First-principles data

optB88-vdW//r2SCAN+rVV10 run on amorphous HfO₂ with 6.7 OH/nm², reaction O-[C3H9Si]* + HfI4 → O-HfI3* + [C3H9Si]I at a full inhibitor layer of (dimethylamino)trimethylsilane (bound by SiMe3(NMe2) + H* → SiC3H9* + C2H7N; 2.5 per nm²), 1.19 nm² surface unit cell (remark: not checked against measurements; one patch of a glass that a learned potential made) finished: ΔE_rxn (separated reactants → separated products) = -0.28 eV
RPBE//rev-vdW-DF2 run on reaction Rh(acac)3* → Rh(acac)2* + acac* on Si-terminated MnP-type RhSi(011) (axes b < a < c), acac: acetylacetonate (remark: this method puts whole depositions too far uphill) finished: ΔE_r (each adsorbed species calculated separately) = -2.66 eV
r2SCAN+rVV10 run on H-covered Ge(001)-2×1, reaction H* + H* → H2(g) (recombinative desorption) at the two atoms of one dimer (Ge-H and Si-H), 2.56 nm² cell (remark: not checked against measurements; other bonds change too; the surface rearranged as it relaxed) finished: energy change of reaction, final state = separated products = 1.75 eV, ΔE(ads. products), pre-desorption reaction energy = 1.71 eV, energy required to desorb the gaseous product = 0.05 eV
RPBE//rev-vdW-DF2 run on the reaction cyclo[C(CC)CCHCHCHCH]* → cyclo[C(CC)CCCHCHCH]* + H* on Ru(10-15) (remark: not checked against measurements) finished: ΔE_r (each adsorbed species calculated separately) = 0.05 eV
optB88-vdW//r2SCAN+rVV10 run on model SiOCH: methylated a-SiO₂, 2.8 Si-CH₃ nm⁻², 1.4 OH nm⁻², reaction Ru(acac)2(CO)2 → Ru(acac)2(CO)* + CO (Ru(acac)2(CO)2 = bis(acetylacetonato)dicarbonylruthenium), 1.45 nm² surface unit cell (remark: not checked against measurements; one patch of a glass that a learned potential made; the slab may have a lower form) finished: ΔE_r for forming the adsorbed products from the non-interacting reactants = 0.06 eV, ΔE_rxn (separated reactants → separated products) = 0.38 eV, energy of desorption of the volatile product = 0.32 eV
RPBE//rev-vdW-DF2 run on the reaction HCl* → Cl* + H* on Ni/Si-terminated NiSi(111) precovered with 2.6 Si per nm², 1.16 nm² cell (remark: not checked against measurements) finished: ΔE_r (each adsorbed species calculated separately) = -1.30 eV
r2SCAN+rVV10//rev-vdW-DF2 run on dissociation of MoOI₃* into MoOI₂* and I* on Si-terminated hexagonal MoSi₂(10-11) (remark: this method puts whole depositions too far uphill; the surface itself rearranges) finished: ΔE_r (each adsorbed species calculated separately) = -0.90 eV
rev-vdW-DF2 run on the reaction CCHCHC* → CCHCC* + H* on Rh(211) (remark: not checked against measurements) finished: ΔE_r (each adsorbed species calculated separately) = 0.57 eV
rev-vdW-DF2 run on scission of surface-bound CHCCHO into surface-bound HCO and CHC on Co(0001) (remark: not checked against measurements) finished: ΔE_r (each adsorbed species calculated separately) = 0.35 eV
r2SCAN+rVV10//rev-vdW-DF2 run on loss of one N atom from adsorbed CCN to the Al/Ni-terminated NiAl(110) surface, leaving C2* and N* (remark: not checked against measurements) finished: ΔE_r (each adsorbed species calculated separately) = -0.54 eV
rev-vdW-DF2 run on fragmentation of adsorbed SiFCH₃ into CH₃ and SiF adspecies on Si-terminated NiSi₂(111) (remark: not checked against measurements) finished: ΔE_r (each adsorbed species calculated separately) = -0.11 eV
r2SCAN+rVV10//rev-vdW-DF2 run on surface step CH₂NCH₂* + O* → CH₂NCH* + OH* on the (111) face of copper (remark: not checked against measurements) finished: ΔE_r (each adsorbed species calculated separately) = 0.09 eV